Within GGA-PBEsol, the (001) surface of rock-salt ThN [Fm-3m] (10.2 Å film) is found to have a near-Fermi-level density of states (DOS, window half-width ≈ 0.2 eV) of 0.554 states/eV per atom.

GeSe2 [P-3m1] was studied in PBE+D3(BJ), where its near-Fermi-level density of states (DOS, window half-width ≈ 0.2 eV) equals 0.286 states/eV per atom and its mean Fermi speed equals 3.344 10⁵ m/s.

Within rVV10+SOC, the (100) surface of D022 niobium trialuminide [I4/mmm] (film 3.8 angstroms in thickness) is found to have a near-Fermi-level density of states (DOS, window half-width ≈ 0.2 eV) of 0.985 states/eV per atom.

monoclinic ordered Zr0.5Ti0.5Si [P21/m] was studied in GGA-PBEsol, where its near-Fermi-level density of states (DOS, window half-width ≈ 0.2 eV) equals 0.290 states/eV per atom.

The (11-20) surface of rhombohedral Sn2Mg2As3 [R3m] (film 4.1 angstroms in thickness) was studied in GGA-PBE (remark: doubtful), where its near-Fermi-level density of states (DOS, window half-width ≈ 0.2 eV) equals 0.189 states/eV per atom.

Within RPBE, a film with its surfaces parallel to the (11-20) planes of ordered TaAs0.5P0.5 (thickness: approx. 10 Å) is found to have a near-Fermi-level density of states (DOS, window half-width ≈ 0.2 eV) of 0.541 states/eV per atom.

Within LDA, the (100) surface of orthorhombic TiSe (titanium monoselenide) [Pnma] (film 6.4 angstroms in thickness) (remark: doubtful: the cells may differ in a second way, such as a distortion that only some of them made, so their differences needn't come from the stated change) is found to have a near-Fermi-level density of states (DOS, window half-width ≈ 0.2 eV) of 0.910 states/eV per atom.

The (010) surface of orthorhombic WTaSi4 [Cmmm] (film 15.9 angstroms in thickness) was studied in r²SCAN, where its near-Fermi-level density of states (DOS, window half-width ≈ 0.2 eV) equals 0.296 states/eV per atom.

Within vdW-DF-cx, the (11-20) surface of trigonal NbTiCN [P3m1] (film 5.9 angstroms in thickness) is found to have a near-Fermi-level density of states (DOS, window half-width ≈ 0.2 eV) of 0.509 states/eV per atom.

Within rev-vdW-DF2, the (010) surface of orthorhombic Ta2NbV2C5 [Immm] (film 8.8 angstroms in thickness) is found to have a near-Fermi-level density of states (DOS, window half-width ≈ 0.2 eV) of 0.475 states/eV per atom.

Within PW91, the (100) surface of orthorhombic NbTiSi2 [Immm] (film 7.1 angstroms in thickness) is found to have a near-Fermi-level density of states (DOS, window half-width ≈ 0.2 eV) of 0.660 states/eV per atom.

Within BLYP, the (010) surface of monoclinic ordered TaW0.5Mo0.5N2 [Cm] (film 7.6 angstroms in thickness) is found to have a near-Fermi-level density of states (DOS, window half-width ≈ 0.2 eV) of 0.443 states/eV per atom.